Computed values

4H-silicon carbide, ($\mathrm{B_{C}}$–$\mathrm{Be_{Si}}$) defect complex, 4H polytype, charge -2, spin 1/2, on the hexagonal site of Si and the quasi-cubic site of C, about Cs symmetry, nucleus: Si with 3 C at 1.89 to 1.91 Å and 1 B at 1.91 Å, 1.91 Å from the atom with the most spin, mean of 2 alike by r²SCAN on HSE06 geometries (remark: the isotropic part lacks core polarization) -> A$_{iso}$(²⁹Si) 19.9 MHz, anisotropic part b of the silicon-29 hyperfine interaction (where A∥ = a + 2b) -1.87 MHz